DFT results

PBEsol run on diffusion of the Si vacancy in bulk tetragonal WSi2 (remark: the same calculation in r2SCAN missed its lab check) finished: migration barrier E_m = 0.67 eV
DD-RSH-CAM run on HfO2 in Pca21, Ru on Hf's site finished: nearest-neighbor Ru-O distance (charge state +4) = 1.74 Å, off-center distance of the Ru dopant, charge state +4 = 0.23 Å, nearest-neighbor Ru-O distance (charge state +3) = 1.79 Å, off-center distance of the Ru dopant, charge state +3 = 0.13 Å, nearest-neighbor Ru-O distance (charge state +1) = 1.87 Å, off-center distance of the Ru dopant, charge state +1 = 0.29 Å
ωB97M-V//PBE0-D3(BJ) run on gas-phase reaction Sn(OH)3 → Sn(OH)2 + OH (remark: not checked against measurements) finished: ΔH_diss(298 K) of the bond = 174.8 kJ/mol, reaction Gibbs energy, Δ_rG, at T = 298 K and p = 1 bar = 139 kJ/mol, reaction Gibbs energy, Δ_rG, at T = 500 K and p = 1 bar = 113 kJ/mol, reaction Gibbs energy, Δ_rG, at T = 700 K and p = 1 bar = 87 kJ/mol
ωB97M-V/SMD//B3LYP-D4 with 12 explicit outer waters run on aqueous [MoO3(C6H4NO2)(H2O)]⁻ ion, octahedral, singlet, ligand bound by 1 carboxyl O and 1 ring N; ligand, in any protonation state: picolinate finished: combined IAO charge of all outer-sphere H2O molecules = -0.24 e
HISS run on corundum (Al2O3), substitutional selenium impurity at the oxygen site, net magnetization 1 μB (q = +3), 0 μB (q = +2), metastable geometry for q = +3 (remark: one charge is never the lowest (negative U); such values missed their lab check) finished: photon energy of vertical emission on electron capture at charge +3, if radiative = 6.07 eV, vertical photoionization energy for electron emission from charge state +2 = 9.20 eV, vertical emission energy for recombination of a valence band hole with the defect in charge state +2 = 0.24 eV, E_opt (vertical), hole photoionization to the valence band from charge +3 = 3.38 eV
HISS run on beta-Si3N4, substitutional platinum impurity at the silicon site, spin state with total moment 1 μB for defect charge +1 and 0 μB for defect charge 0 (remark: such values missed their lab check) finished: photon energy of vertical emission on electron capture at charge +1, if radiative = 4.81 eV, vertical photoionization energy for electron emission from charge state 0 = 6.14 eV, vertical emission energy for recombination of a valence band hole with the defect in charge state 0 = 0.49 eV, E_opt (vertical), hole photoionization to the valence band from charge +1 = 1.81 eV
RPBE + dilute-defect thermodynamics run on cubic LaAl2 in Fd-3m, No. 227, missing lanthanum atom (remark: not checked against measurements) finished: effective defect formation energy in the stoichiometric compound at low temperature = 1.28 eV
r²SCAN run on Si substituting for Cu at the coincidence interface of Al-terminated θ-CuAl2(001) with TiN(001), areal solute density 1/0.72 nm⁻², commensurate 1:4 surface cells, θ = 0°, ε(TiN) = 0.3%, 0.3% (remark: not checked against measurements; an idealized interface, with no sites tried inside the TiN) finished: segregation energy at the most stable site, relative to a substitutional site in bulk CuAl2 (negative = favorable segregation) = 0.40 eV
RPBE//r2SCAN+rVV10 run on clean GaN(10-10), reaction NH3(g) → NH2* + H* (dissociative adsorption; NH2 goes to the Ga atom and H to the N atom) at two bonded surface atoms (bare Ga and bare N), 1.32 nm² cell (remark: r2SCAN+rVV10 missed its lab check on barriers) finished: E_a from the adsorbed state = 0.81 eV, saddle-point energy relative to the separated reactants = -0.24 eV
HSE06 run on O vacancy occupied by a single H atom in amorphous In-Ga-Zn-O (In:Ga:Zn = 1:4:1), site average, E_F at the conduction-band edge, referenced to ½O2 and ½H2 (remark: a learned potential made the glass; not checked against measurements; some of its traps are shallow in r2SCAN, and may ionise in a larger cell) finished: formation energy in charge state -1 = 4.63 eV
r²SCAN run on silicon at the coincidence-lattice interface of ruthenium (0001) with the titanium-terminated (111) face of TiN, areal solute density 1/1.01 nm⁻², commensurate 16:13 surface cells, θ = 13.9°, ε(TiN) = 0.3%, 0.3% (remark: not checked against measurements; an idealized interface, with no sites tried inside the TiN; the conductor would break within itself first) finished: fracture-surface segregation energy of a solute from a substitutional site in bulk Ru to the TiN fracture surface, negative if bound = 0.08 eV
CCSD(T)//ωB97X-D3(BJ) run on gas-phase dissociative ionization e⁻ + SiH2(OiPr) → SiH2 + OiPr⁺ (rearranged) + 2 e⁻ (remark: not checked against measurements) finished: thermodynamic threshold energy at 0 K = 9.47 eV
HSE06 run on Si2N2O in Cmc21, Al on Si's site, charge +1, spin 1, about C1 symmetry, nucleus: N with 2 Si at 1.69 to 1.71 Å and 1 Al at 1.79 Å, 2.9 Å from the atom with the most spin finished: ¹⁴N isotropic hyperfine coupling constant = 3.48 MHz, ¹⁴N dipolar HFCC A_dip (A∥ = A_iso + 2A_dip) = 1.86 MHz, quadrupolar coupling constant C_Q for nitrogen-14 = -1.25 MHz, EFG asymmetry parameter η = 0.83, spin density integrated over the atom's Voronoi cell = 0.074 electrons, integrated s spin density inside the atomic PAW sphere = 0.003 electrons
HSE06 ΔSCF on r2SCAN+rVV10 geometries run on amorphous SiO2 with 4.1 OH groups/nm², surface Si atom (bonded to 4 O, and to N of the adsorbate; 1.4 Å below the adsorbate-free surface's top heavy atom) beside intact adsorbed Zr(NMe2)4, 0.69 nm⁻² coverage (remark: its lab check passed, but had no case like this; one small patch, and a learned potential made the glass; the surface is metastable, as it has a lower form; at best metastable, as a reacted form is lower) finished: Si 2p3/2 BE (vs. E_vac of the adsorbate-free surface, one-point calibration to experiment) = 108.29 eV, Si 2p3/2 relative binding energy (substrate line set to zero) = -0.62 eV
optB88-vdW//rev-vdW-DF2 run on cyclo[CH(SiI)CHCHCHCH] on Ru/Si-terminated CsCl-type RuSi(110) (remark: the same calculation in rev-vdW-DF2 missed its lab check) finished: ΔE_form (ref. HI(g), SiH4(g), CH4(g), H2(g)) = 3.23 eV
binary-encounter-Bethe (BEB) theory on Hartree-Fock orbitals with an ωB97M-V threshold run on gaseous Se(vinyl)2, name: divinylselenium (remark: not checked against measurements) finished: Maxwellian-averaged ionization rate coefficient at an electron temperature of 2 eV = 6.9e-16 m³/s, Maxwellian-averaged ionization rate coefficient at an electron temperature of 3 eV = 4.3e-15 m³/s, Maxwellian-averaged ionization rate coefficient at an electron temperature of 5 eV = 2.3e-14 m³/s, Maxwellian-averaged ionization rate coefficient at an electron temperature of 10 eV = 1.1e-13 m³/s